{"formula": "Y3Au7Sn3", "sg": "P63/m", "xc": "r2SCAN meta-GGA", "γ (most stable face and termination) [J m-2]": 0.77, "work function ϕ of the energetically favoured termination of the easiest-to-form crystal face [eV]": 4.47}
{"formula": "W4Mo4Re3Si22", "sg": "Cm", "xc": "r2SCAN meta-GGA", "enthalpy of formation [eV atom⁻¹]": -0.4}